First-principles data

[transition-state theory on rev-vdW-DF2//r2SCAN+rVV10] α-cristobalite SiO2(101) with 4.9 Q³ silanols per nm², reaction OH* + aniline → NHPh* + H2O, in-plane cell area 1.63 nm², pressure of the gas 10 Pa (remark: this method missed its lab check on sticking probabilities): Arrhenius activation energy of the reaction from the adsorbed state (250 °C) = 1.56 eV, log10 of the rate constant of the reaction from the adsorbed state in s⁻¹ (250 °C) = -3.3, log10 of the reverse rate constant in s⁻¹ (250 °C) = 5.0, log10 of the reaction probability per collision (250 °C) = -14.3
[RPBE//r2SCAN+rVV10] RuAl(110) with 4.0 Cl per nm² on the terrace, etch step *AlCl2 + *Cl → AlCl3(g) (the Al is an adatom, and takes Cl from the terrace), in-plane supercell area: 1.00 nm2 (remark: not checked against measurements; its electronic state is in doubt; r2SCAN+rVV10's magnetism here may be an artefact): reaction energy (to the separated products) = 0.94 eV, reaction energy (to the adsorbed products, before desorption) = 0.11 eV, desorption energy of the gaseous product = 0.83 eV, reaction energy (to the adsorbed product in its lowest form found) = -0.14 eV, desorption energy of the gaseous product (from its lowest adsorbed form found) = 1.08 eV